Within r2SCAN-L, L12 Rh3Zr (ε_biax = +2.4% in the (111) plane) is found to have a density of electronic states g(E) within roughly 0.2 eV on either side of the Fermi level of 0.946 states/eV per atom, a mean Fermi speed of 4.116 10⁵ m/s, a ΔE vs. the undeformed cell of 22.38 meV per atom and a mean in-plane stress σ_∥ (positive = tensile) of 9.355 GPa.